Simulation summary

1. bare β-Ga<sub>2</sub>O<sub>3</sub> (010) surface, Hf atom (bonded to 3 N and C, and to 2 O of the surface) of intact adsorbed HfCp(NMe2)3, adsorption density 0.73 nm⁻²: r2SCAN+rVV10 (remark: the surface is metastable, as it has a lower form; partly dissociated, with a bond stretched by over 18%; a bond of the surface opens) length of the shortest hafnium–nitrogen bond 2.20 Å, Hf-N bond length (max) 2.51 Å, Hf-C bond distance 2.41 Å, shortest Hf(adsorbate)–O(surface) bond length 2.02 Å, d<sub>max</sub>(Hf–O_surf) 2.09 Å, height h above the top non-H atom of the adsorbate-free slab 1.6 Å
2. Ge(100)-(2×1), with one OH and one H on each dimer, and every OH on the same side of the row, Hf atom (in C11H24HfN3; bonded to 3 N and 5 C, and to O of the surface) of reacted HfCp(NMe2)3 (turned into C11H24HfN3 (with H from the slab, on O)), coverage 0.78 per nm²: r2SCAN+rVV10 (remark: other products may be lower) length of the shortest hafnium–nitrogen bond 2.04 Å, Hf-N bond length (max) 2.55 Å, length of the shortest hafnium–carbon bond 2.51 Å, Hf-C bond length (max) 2.56 Å, bond length between adsorbate Hf and surface O 1.97 Å, height h above the top non-H atom of the adsorbate-free slab 1.9 Å